First-principles data

Crystal & Symmetry & Theory & Result \\
\hline
C$_{18}$H$_8$BrClF$_2$O$_3$ & P$\bar{1}$ & r²SCAN+rVV10 shifted to the HSE06 gap & n(0) 1.86; electronic contribution to the dielectric constant 3.47; n at 589 nm 1.96; Δn(λ → ∞) 0.257; birefringence value (Δn) at λ = 589 nm 0.352; Abbe coefficient 10 \\
NaAg$_2$PO$_4$ & I$\bar{4}$2m & r²SCAN shifted to the HSE06 gap & n(0) 1.82; electronic contribution to the dielectric constant 3.31; n at 589 nm 1.85; Δn(λ → ∞) 0.030; birefringence value (Δn) at λ = 589 nm 0.029; photon energy hν at the 1 per micron onset of direct absorption 3.56 eV \\
PbY2Br2 & R-3m & r²SCAN+rVV10 shifted to the HSE06 gap & n(0) 3.48; electronic contribution to the dielectric constant 12.1; n at 589 nm 2.35; Δn(λ → ∞) 0.924; birefringence value (Δn) at λ = 589 nm 2.005; photon energy hν at the 1 per micron onset of direct absorption 0.97 eV \\
La2UPuN6 & P21/c & r²SCAN shifted to the HSE06 gap & n(0) 2.95; electronic contribution to the dielectric constant 8.68; n at 589 nm 3.36; Δn(λ → ∞) 0.206; birefringence value (Δn) at λ = 589 nm 0.249; photon energy hν at the 1 per micron onset of direct absorption 2.03 eV \\
scheelite-type LiBiF$_4$ & - & r²SCAN shifted to the HSE06 gap & n(0) 1.68; electronic contribution to the dielectric constant 2.84; n at 589 nm 1.71; Δn(λ → ∞) 0.021; birefringence value (Δn) at λ = 589 nm 0.021; Abbe coefficient 44 \\
Cs$_2$Cu$_2$AuI$_6$ & C2/m & r²SCAN+rVV10 shifted to the HSE06 gap & n(0) 3.37; electronic contribution to the dielectric constant 11.4; n at 589 nm 1.69; Δn(λ → ∞) 2.722; birefringence value (Δn) at λ = 589 nm 1.151; photon energy hν at the 1 per micron onset of direct absorption 0.77 eV \\
BaNiB$_2$O$_5$ & P1 & r²SCAN+U shifted to the HSE06 gap & n(0) 1.70; electronic contribution to the dielectric constant 2.90; n at 589 nm 1.72; Δn(λ → ∞) 0.092; birefringence value (Δn) at λ = 589 nm 0.100; Abbe coefficient 48 \\
CaScGa & Pnma & r²SCAN shifted to the HSE06 gap & n(0) 5.50; electronic contribution to the dielectric constant 30.2; n at 589 nm 2.82; Δn(λ → ∞) 0.092; birefringence value (Δn) at λ = 589 nm 0.321; photon energy hν at the 1 per micron onset of direct absorption 0.54 eV \\